Simulation summary

Formula  System  Theory  Remark  Harmonic wavenumber [cm-1]
a-SiO2 terminated by OH at an areal density of 4.1 nm⁻²  band of the O-H stretch of hydrogen-bonded OH bonded to Si (the higher in wavenumber of 2 such; one mode per cell) at the reacting site after the step O-H* + O-Hf(OH)3* → (O)2Hf(OH)2* + H2O (earlier: HfCl4 binds at O-H and loses Cl as HCl, then H2O replaces the grafted group's Cl with OH, releasing HCl (three times)), A_cell = 1.5 nm²  DFT (PBEsol)  such values missed their lab check in r2SCAN+rVV10; one small patch, and a learned potential made the glass; the product may have lower forms  3190